Simulation summary

Calculations on Li9Ni2O4F5 (Immm, #71) with HSE06 yield a calculated smallest direct band-gap energy Eg,dir of 4.32 eV.
Experiment gives BaTiS3 (hexagonal, P63cm) a band gap of 0.3 eV (approximate value). With HSE06, we obtain for BaTiS3 (Cm, #8) a calculated smallest direct band-gap energy Eg,dir of 1.17 eV.